Calculated properties

compound & case & theory & remark & result \\
\hline
reaction of HF with Si(OH)$_3$(GeH$_3$) in water to give SiF(OH)$_3$ and GeH$_4$ & 1 M undissociated species in pure water, implicit solvent only & DLPNO-CCSD(T)/CBS//B3LYP-D4 plus ωB97M-V/SMD solvation & checked against only a few measurements; the continuum hydrates HF too weakly & Gibbs energy of reaction at 25 °C -143.8 kJ/mol \\
HF + Ti(OH)$_2$(OOH)(NHTi(OH)$_3$) → TiF(OH)$_2$(OOH) + Ti(OH)$_3$(NH$_2$) (in water) & 1 M undissociated species in pure water, implicit solvent only & LC-ωPBE-D3(BJ)/SMD//B3LYP-D4 & checked against only a few measurements; the continuum hydrates HF too weakly & Gibbs energy of reaction at 25 °C -95.6 kJ/mol \\
aqueous reaction H3PO4 + Si(OH)3(OSi(OH)2(OSi(OH)3)) → Si(OH)2(OSi(OH)3)(OP(O)(OH)2) + Si(OH)4 & 1 M undissociated species in pure water, implicit solvent only & ωB97M-V/SMD//B3LYP-D4 & checked against only a few measurements & Gibbs energy of reaction at 25 °C 0.5 kJ/mol; electronic energy of reaction 4.5 kJ/mol \\
the aqueous reaction HCl + Ge(OH)3(OGeF2(OH)) → GeF2Cl(OH) + Ge(OH)4 & undissociated molecules at 1 mol/L in pure water, no explicit solvent & DLPNO-CCSD(T)/CBS//B3LYP-D4 plus ωB97M-V/SMD solvation & checked against only a few measurements & Gibbs energy of reaction at 25 °C -20.0 kJ/mol \\
aqueous reaction HF + H10O7Si5 (SMILES O[Si]1(O)O[SiH2]O[SiH2]O[SiH2]O[SiH2]O1) → SiF(OH)2(OSiH2OSiH2OSiH2OSiH2OH) & 1 M undissociated species in pure water, implicit solvent only & LC-ωPBE-D3(BJ)/SMD//B3LYP-D4 & checked against only a few measurements; the continuum hydrates HF too weakly & Gibbs energy of reaction at 25 °C -6.9 kJ/mol \\
reaction of Si(OH)(NH$_2$)$_2$(OSiH$_3$) with H$_2$O in water to give Si(OH)$_2$(NH$_2$)$_2$ and SiH$_3$(OH) & 1 M undissociated species in pure water, implicit solvent only & ωB97M-V/C-PCM//B3LYP-D4 & checked against only a few measurements & Gibbs energy of reaction at 25 °C 6.8 kJ/mol \\
H$_2$O$_2$ + Sb(OH)$_2$(OSb(OH)$_2$) → Sb(OH)$_2$(OOH) + Sb(OH)$_3$ (in water) & 1 M undissociated species in pure water, implicit solvent only & r²SCAN-D4/SMD//B3LYP-D4 & checked against only a few measurements & Gibbs energy of reaction at 25 °C -1.7 kJ/mol \\
reaction of H$_2$O$_2$ with SiF$_3$(SiH$_2$OH) in water to give H$_2$O and SiF$_3$(OSiH$_2$OH) & 1 M undissociated species in pure water, implicit solvent only & ωB97M-V/SMD//B3LYP-D4 & checked against only a few measurements & Gibbs energy of reaction at 25 °C -571.3 kJ/mol; electronic energy of reaction -588.7 kJ/mol \\
the aqueous reaction HF + SiH(OH)2(GeH3) → SiF(OH)2(GeH3) + H2 & undissociated molecules at 1 mol/L in pure water, no explicit solvent & r²SCAN-D4/SMD//B3LYP-D4 & checked against only a few measurements; the continuum hydrates HF too weakly & Gibbs energy of reaction at 25 °C -133.7 kJ/mol \\
the aqueous reaction H2O2 + Si(SiH3)2(OSiH3)2 → H2O + Si(SiH3)(OSiH3)3 & undissociated molecules at 1 mol/L in pure water, no explicit solvent & ωB97M-V/C-PCM//B3LYP-D4 & checked against only a few measurements & Gibbs energy of reaction at 25 °C -550.9 kJ/mol \\
the aqueous reaction HF + SiH(NH2)2(NHSiH3) → SiH3(NH2) + SiHF(NH2)2 & undissociated molecules at 1 mol/L in pure water, no explicit solvent & ωB97M-V/SMD//B3LYP-D4 & checked against only a few measurements; the continuum hydrates HF too weakly & Gibbs energy of reaction at 25 °C -83.6 kJ/mol; electronic energy of reaction -76.7 kJ/mol \\
the aqueous reaction H2O + Si(OH)3(CH2Si(OH)3) → Si(OH)3(CH3) + Si(OH)4 & undissociated molecules at 1 mol/L in pure water, no explicit solvent & ωB97M-V/SMD//B3LYP-D4 & checked against only a few measurements & Gibbs energy of reaction at 25 °C -92.5 kJ/mol; electronic energy of reaction -73.6 kJ/mol \\
reaction of H$_2$O with Zr(OH)$_3$(NH$_2$) in water to give NH$_3$ and Zr(OH)$_4$ & 1 M undissociated species in pure water, implicit solvent only & PBE0-D3(BJ)/SMD//B3LYP-D4 & checked against only a few measurements & Gibbs energy of reaction at 25 °C -60.2 kJ/mol \\
the aqueous reaction SiF(NH2)2(NHSiH3) + H2SO4 → SiH3(NH2) + SiF(NH2)2(OS(O)2(OH)) & undissociated molecules at 1 mol/L in pure water, no explicit solvent & ωB97M-V/SMD//B3LYP-D4 & checked against only a few measurements & Gibbs energy of reaction at 25 °C -80.0 kJ/mol; electronic energy of reaction -85.4 kJ/mol \\
the aqueous reaction HCl + In(OH)2(OGa(OH)2(H2O))(H2O) → Ga(OH)3(H2O) + InCl(OH)2(H2O) & undissociated molecules at 1 mol/L in pure water, no explicit solvent & PBE0-D3(BJ)/SMD//B3LYP-D4 & checked against only a few measurements & Gibbs energy of reaction at 25 °C -56.2 kJ/mol \\
reaction of HF with SiH$_2$(OH)(GeH$_3$) in water to give SiH$_2$F(OH) and GeH$_4$ & 1 M undissociated species in pure water, implicit solvent only & ωB97M-V/C-PCM//B3LYP-D4 & checked against only a few measurements & Gibbs energy of reaction at 25 °C -137.8 kJ/mol \\
the aqueous reaction Si(NH2)3(NHSi(OH)3) + H2O → Si(OH)(NH2)3 + Si(OH)3(NH2) & undissociated molecules at 1 mol/L in pure water, no explicit solvent & ωB97M-V/SMD//B3LYP-D4 & checked against only a few measurements & Gibbs energy of reaction at 25 °C -39.5 kJ/mol; electronic energy of reaction -14.7 kJ/mol \\
aqueous reaction HF + H16O2Si10 (SMILES O[Si]1(O)[SiH]2[SiH2][SiH]3[SiH2][SiH]([SiH2]2)[SiH2][SiH]1[SiH2]3) → H17FO2Si10 (SMILES O[Si](O)(F)[SiH]1[SiH2][SiH]2[SiH2][SiH2][SiH2][SiH]([SiH2]2)[SiH2]1) & 1 M undissociated species in pure water, implicit solvent only & ωB97M-V/SMD//B3LYP-D4 & checked against only a few measurements; the continuum hydrates HF too weakly & Gibbs energy of reaction at 25 °C -111.2 kJ/mol; electronic energy of reaction -145.4 kJ/mol \\
reaction of H$_3$PO$_4$ with GeH$_2$(OH)(SiH$_3$) in water to give H$_2$O and P(O)(OH)$_2$(OGeH$_2$SiH$_3$) & 1 M undissociated species in pure water, implicit solvent only & PBE0-D3(BJ)/SMD//B3LYP-D4 & checked against only a few measurements & Gibbs energy of reaction at 25 °C -12.8 kJ/mol \\
reaction of H$_2$O$_2$ with SiH(SiH$_3$)$_2$(OSiH$_3$) in water to give H$_2$O and Si(OH)(SiH$_3$)$_2$(OSiH$_3$) & 1 M undissociated species in pure water, implicit solvent only & LC-ωPBE-D3(BJ)/SMD//B3LYP-D4 & checked against only a few measurements & Gibbs energy of reaction at 25 °C -431.0 kJ/mol \\
reaction of H$_2$O with SiH(GeH$_3$)$_2$(SiH$_3$) in water to give SiH(OH)(GeH$_3$)$_2$ and SiH$_4$ & 1 M undissociated species in pure water, implicit solvent only & DLPNO-CCSD(T)/CBS//B3LYP-D4 plus ωB97M-V/SMD solvation & checked against only a few measurements & Gibbs energy of reaction at 25 °C -57.1 kJ/mol \\
solution-phase reaction B(OH)$_2$(NHBH$_2$) + H$_3$PO$_4$ → BH$_2$(NH$_2$) + P(O)(OH)$_2$(OB(OH)$_2$) with water as the solvent & 1 M undissociated species in pure water, implicit solvent only & DLPNO-CCSD(T)/CBS//B3LYP-D4 plus ωB97M-V/SMD solvation & checked against only a few measurements & Gibbs energy of reaction at 25 °C -27.8 kJ/mol \\
reaction of SiF$_2$(SiH$_3$)$_2$ with H$_2$O$_2$ in water to give SiF$_2$(OOH)(SiH$_3$) and SiH$_4$ & 1 M undissociated species in pure water, implicit solvent only & r²SCAN-D4/SMD//B3LYP-D4 & checked against only a few measurements & Gibbs energy of reaction at 25 °C -96.9 kJ/mol \\
the aqueous reaction HF + Ti(OH)3(NH2) → NH3 + TiF(OH)3 & undissociated molecules at 1 mol/L in pure water, no explicit solvent & ωB97M-V/SMD//B3LYP-D4 & checked against only a few measurements; the continuum hydrates HF too weakly & Gibbs energy of reaction at 25 °C -63.4 kJ/mol; electronic energy of reaction -48.6 kJ/mol \\
CH$_3$COOH + Ge(OH)$_3$(OSiH$_3$) → Ge(OH)$_3$(OC(O)(CH$_3$)) + SiH$_3$(OH) in water & 1 M undissociated species in pure water, implicit solvent only & ωB97M-V/C-PCM//B3LYP-D4 & checked against only a few measurements & Gibbs energy of reaction at 25 °C 11.6 kJ/mol \\
reaction of H$_2$O$_2$ with SiH$_2$(OH)(SbH$_2$) in water to give H$_2$O and SiH$_2$(OH)(OSbH$_2$) & 1 M undissociated species in pure water, implicit solvent only & ωB97M-V/C-PCM//B3LYP-D4 & checked against only a few measurements & Gibbs energy of reaction at 25 °C -415.2 kJ/mol \\
reaction of HF with SiF$_3$(GeH$_3$) in water to give SiF$_4$ and GeH$_4$ & 1 M undissociated species in pure water, implicit solvent only & ωB97M-V/C-PCM//B3LYP-D4 & checked against only a few measurements & Gibbs energy of reaction at 25 °C -119.3 kJ/mol \\
reaction of Cl$_2$ with Si(OH)$_3$(SiH$_3$) in water to give SiCl(OH)$_3$ and SiH$_3$Cl & 1 M undissociated species in pure water, implicit solvent only & ωB97M-V/C-PCM//B3LYP-D4 & checked against only a few measurements & Gibbs energy of reaction at 25 °C -389.5 kJ/mol \\
reaction of HF with SiH$_2$Br(SiH$_3$) in water to give HBr and SiH$_2$F(SiH$_3$) & 1 M undissociated species in pure water, implicit solvent only & DLPNO-CCSD(T)/CBS//B3LYP-D4 plus ωB97M-V/SMD solvation & checked against only a few measurements; the continuum hydrates HF too weakly & Gibbs energy of reaction at 25 °C -17.6 kJ/mol \\
solution-phase reaction Si(OH)(NH$_2$)$_2$(NHSiH$_3$) + H$_2$SO$_4$ → SiH$_3$(NH$_2$) + Si(OH)(NH$_2$)$_2$(OS(O)$_2$(OH)) with water as the solvent & 1 M undissociated species in pure water, implicit solvent only & ωB97M-V/C-PCM//B3LYP-D4 & checked against only a few measurements & Gibbs energy of reaction at 25 °C -93.9 kJ/mol \\
the aqueous reaction HF + GeH(OH)2(GeH3) → H2 + GeF(OH)2(GeH3) & undissociated molecules at 1 mol/L in pure water, no explicit solvent & PBE0-D3(BJ)/SMD//B3LYP-D4 & checked against only a few measurements; the continuum hydrates HF too weakly & Gibbs energy of reaction at 25 °C -48.9 kJ/mol \\
HF + SiF$_3$(N(SiH$_3$)$_2$) → SiF$_4$ + SiH$_3$(NHSiH$_3$) (in water) & 1 M undissociated species in pure water, implicit solvent only & PBE0-D3(BJ)/SMD//B3LYP-D4 & checked against only a few measurements; the continuum hydrates HF too weakly & Gibbs energy of reaction at 25 °C -47.3 kJ/mol \\